Calculated properties

Interstitial H in diamond cubic Si (Fd-3m) (charge +1, D3d symmetry, local vibrational mode: the only one, an asymmetric Si-H-Si stretch) was studied in r²SCAN, where its fractional contribution of the defect's hydrogen atom to the kinetic energy of the mode equals 0.99 and its angle between ⟨111⟩ and the displacement of the defect H atom equals 0 °.
Dichlorobis(cyclopentadienyl)hafnium adsorbed on a full inhibitor layer of butanethiol (bound by BuSH → C4H9S* + ½ H2; 5.7 per nm²), less one molecule per cell, on bare Ru(0001) surface (1.57 nm² of surface per supercell) was studied in transition-state theory on r²SCAN+rVV10 (remark: not checked against measurements; with estimated vibrations), where its Arrhenius desorption activation energy of the intact molecule at 250 °C equals 0.50 eV, its log10 A (s⁻¹), molecular desorption, 250 °C equals 17.6, its base-10 logarithm of the rate constant for desorption of the intact molecule in s⁻¹ at 150 °C equals 11.7 and its base-10 logarithm of the rate constant for desorption of the intact molecule in s⁻¹ at 250 °C equals 12.9.
Within r²SCAN with HSE06 band edges, N on O's site in hexagonal La2O3 (P-3m1) (on the 1a site with 6 La + 6 O neighbours at a mean 2.94 Å) (remark: this method missed its lab check on levels) is found to have a zero-phonon line energy E_ZPL for capture of an electron by the defect with charge 0 of 2.99 eV, a reorganization energy for electron capture by the q = 0 defect of 0.80 eV, an average phonon energy ⟨ħω⟩ for electron trapping at a defect of charge 0 of 44 meV, a Huang–Rhys factor S (lower bound, electron capture, q = 0) of 18.4, a classical energy barrier to non-radiative electron capture by the defect in charge state 0 of 1.49 eV and a FWHM at room temperature of the luminescence from electron capture by a centre of charge 0 of 0.53 eV.
H2O adsorbed on a full inhibitor layer of (dimethylamino)trimethylsilane (bound by SiMe3(NMe2) + H* → SiC3H9* + C2H7N; 2.7 per nm²) on amorphous Al₂O₃ with 7.2 OH/nm² (1.11 nm² of surface per supercell) was studied in optB88-vdW//r²SCAN+rVV10 (remark: r2SCAN+rVV10 missed its lab check on layers' densities and losses; one patch of a glass that a learned potential made; the slab has a lower form), where its molecular adsorption energy (negative if bound) equals -0.81 eV.
Within scalar-relativistic MP2, an isolated neutral F–Rb atom pair (lowest-lying state found, measured from the free-atom dissociation limit) (remark: not checked against measurements) is found to have an interatomic potential energy U(r) at r = 1 Å of 49.75 eV, an interatomic potential energy U(r) at r = 1.1 Å of 30.57 eV, an interatomic potential energy U(r) at r = 1.2 Å of 18.95 eV, an interatomic potential energy U(r) at r = 1.3 Å of 11.42 eV, an interatomic potential energy U(r) at r = 1.4 Å of 6.182 eV and an interatomic potential energy U(r) at r = 1.5 Å of 2.403 eV.
C on N's site in wurtzite AlN (P63mc) (neutral, 1 unpaired electron, 1e20 defects/cm³) was studied in HSE06 (partly with r²SCAN force constants) + T-matrix and Boltzmann transport (remark: the same calculation in r2SCAN missed its lab check; leaves out scattering by the defect's spin or reorientation; from a small supercell, whose images affect the defect strongly), where its mean defect scattering rate of 2 THz phonons equals 2.9 ns⁻¹, its mean defect scattering rate of 3 THz phonons equals 18 ns⁻¹, its mean defect scattering rate of 4 THz phonons equals 67 ns⁻¹, its mean defect scattering rate of 6 THz phonons equals 130 ns⁻¹, its mean defect scattering rate of 8 THz phonons equals 73 ns⁻¹ and its mean defect scattering rate of 12 THz phonons equals 49 ns⁻¹.
The reaction Si-N + HF → Si-F + H-N of one molecule with one Si-N bond in hydrogenated amorphous silicon carbonitride (SiCN:H) with 39% H (modelled as Si36N22C28H54) (at one 1.79 Å bond picked for a low product, with the attacked Si bonded to 4 N, and the leaving N to 3 Si at angles of 112° and 127° to the bond) was studied in PBE0-D3(BJ) on r²SCAN+rVV10 geometries (remark: the glass is a bond-switching model), where its calculated electronic gap of the cell at k = 0 before the gas molecule enters equals 5.46 eV.
Within r²SCAN+rVV10, polar Pca2₁ HfO₂ containing Lu on 12.5% of cation sites together with compensating O-site vacancies on 3.12% of O sites (stress-free cell, one SQS of composition Hf₂₈Lu₄O₆₂, uniform +P to -P reversal, polar ↔ spacer layers) is found to have a mean displacement of the anion sublattice relative to the cation sublattice of 0.499 Å and an effective charge of an anion over its travel of -1.95 e.
an isolated neutral Ge–Nb atom pair (spin treatment: unrestricted, state: lowest found) was studied in scalar-relativistic r²SCAN, where its mean-square total spin ⟨S²⟩ at a distance of 0.7 Å equals 0.75, its mean-square total spin ⟨S²⟩ at a distance of 0.8 Å equals 0.75, its mean-square total spin ⟨S²⟩ at a distance of 0.9 Å equals 0.75, its mean-square total spin ⟨S²⟩ at a distance of 1 Å equals 0.75, its mean-square total spin ⟨S²⟩ at a distance of 1.1 Å equals 0.75 and its mean-square total spin ⟨S²⟩ at a distance of 1.2 Å equals 3.76.
An O atom (bonded to 3 In and 1 Zn; 3.42 Å from the defect) at an O vacancy holding one H (charge -1; as H on metal; the missing O was bonded to 3 In and 1 Zn; nearest metals In at 1.9 Å, Zn at 2.3 Å, In at 2.3 Å, In at 2.5 Å and In at 3.7 Å) in amorphous indium gallium zinc oxide with an atomic ratio of In:Ga:Zn = 5:1:3 was studied in LAK on r²SCAN geometries (remark: such values missed their lab check; a learned potential made the glass; it may ionize in a larger cell; metals trap two of the electrons, and in HSE06 such forms are almost never as stable as charge +1), where its oxygen-17 quadrupolar coupling C_Q equals 0.53 MHz.
Within B2GP-PLYP-D3(BJ)//ωB97X-D3(BJ), gaseous WCl5(AsH3)⁻ (triplet, anion of: (arsine)pentachlorotungsten) (remark: the singlet is spin-contaminated, so the true gap is probably about twice this) is found to have a triplet-to-singlet electronic energy change of 0.30 eV.
the aqueous cleavage of the Si-C bond of Si(OH)3-C2H5 (a cluster model of a low-k film, as made or after a plasma) by water (3 further explicit waters, in pure water, dissociative path) was studied in DLPNO-CCSD(T)/CBS//B3LYP-D4 plus ωB97M-V/SMD solvation (remark: this method missed its lab check; the change with temperature is unreliable), where its log10 of the reaction rate per bond in 1/s from the Eyring equation for pure water at 80 °C equals -20.8 and its log10 of the reaction rate per bond in 1/s from the Eyring equation for pure water at 160 °C equals -16.2.
Within CCSD(T)//ωB97X-D3(BJ), the gas-phase dissociative electron attachment e⁻ + pyrrolidine → NC4H8 + H⁻ (remark: not checked against measurements) is found to have an E_th (thermochemical, 0 K) of 3.15 eV.
An O atom (bonded to 2 In, 1 Ga and 1 Zn; 3.18 Å from the defect) at an O vacancy (charge +2; the missing O was bonded to 1 In, 1 Ga and 1 Zn; nearest metals Zn at 2.3 Å, Zn at 2.8 Å, Ga at 3.0 Å, Ga at 3.0 Å and In at 3.2 Å) in amorphous phase of InGaZnO₄ (3 K/ps quench) was studied in LAK on r²SCAN geometries (remark: such values missed their lab check; a learned potential made the glass), where its oxygen-17 quadrupolar coupling C_Q equals -2.31 MHz.
the reaction Al(N(CH3)3)* → Al* + N(CH3)3* on Al-terminated θ-CuAl2(001) was studied in rev-vdW-DF2 (remark: this method puts whole depositions too far uphill), where its reaction energy with each species adsorbed separately equals -0.18 eV.
Within ωB97X-D3(BJ), the gas-phase ligand exchange Ni(tmeda)Cl2 + SiH2Cl2 → NiH(tmeda)Cl + SiHCl3 (tmeda: tetramethylethylenediamine) (remark: a ground state's spin is unsure) is found to have an entropy of reaction at 298 K and 1 bar of 4.4 J/(mol K) and a ΔZPVE from reactants to products of -4.4 kJ mol⁻¹.